crystal & space group & case & functional & remark & net moment [μB/atom] \\
\hline
Ni$_{3}$MgF$_{8}$ & R-3m, No. 166 & - & OFR2 & - & 0.50 \\
Co$_{2}$Fe$_{3}$Mn$_{2}$ (110) surface & C2/m, No. 12 & 7.6 Å thick film & r2SCAN & - & 2.84 \\
L21 AlCo$_{2}$Nb (110) surface & - & 6.3 Å thick film & r2SCAN & - & 0.27 \\
Ni$_{4}$GdAs$_{2}$ (100) surface & P4$_{2}$/mnm, No. 136 & 7.2 Å thick film & PBEsol & - & 1.11 \\
TlSmTe$_{2}$ & R-3m, No. 166 & - & PBEsol & - & 1.30 \\
Al$_{2}$PtCo$_{3}$Ir$_{2}$ & Pmmm, No. 47 & - & PBEsol & - & 0.59 \\
MoMgF$_{6}$ & C2/m, No. 12 & - & HLE16 & - & 0.25 \\
AgCr$_{2}$S$_{4}$ (001) surface & C2/m, No. 12 & 10.5 Å thick film & r2SCAN & - & 0.71 \\
Mn$_{2}$CaSb$_{2}$ & P-3m1, No. 164 & - & PBEsol & not the ground state & 1.20 \\
InPt$_{2}$Tb & P6$_{3}$/mmc, No. 194 & - & PBEsol & - & 1.51 \\
ReCsF$_{6}$ (11-20) surface & R-3, No. 148 & 4.0 Å thick film & PBEsol & - & 0.25 \\
NbFeGe$_{2}$ (100) surface & P4/nmm, No. 129 & 5.4 Å thick film & r2SCAN & - & 0.64 \\
Fe$_{8}$Mn (110) surface & I4/mmm, No. 139 & 11.8 Å thick film & HSE06 & - & 2.87 \\
UNCl (100) surface & P4/nmm, No. 129 & 7.6 Å thick film & PBEsol+SOC & - & 0.55 \\
NpAs & Fm-3m & - & r2SCAN & - & 1.95 \\
EuMoO4 & I41/a & (001) surface, 5.8 Å film & PBEsol & - & 1.17 \\